Simulation summary

- Na<sub>3</sub>MoO<sub>3</sub>N in Pmn2<sub>1</sub>, no. 31: HSE06 theoretical direct band gap 5.15 eV
- sodium gallate in R-3m, no. 166: HSE06 theoretical direct band gap 5.22 eV